Crystal & Symmetry & Case & Functional & Remark & Result \\
\hline
orthorhombic TiNbMo4 (010) & Cmmm & 14.3 Å film & r2SCAN+SOC & doubtful & density of states within about 0.2 eV of the Fermi level 1.120 states/eV per atom \\
trigonal TiNiAl2 & P3m1 & - & vdW-DF-cx & - & density of states within about 0.2 eV of the Fermi level 0.523 states/eV per atom; mean Fermi velocity 2.065 10⁵ m/s \\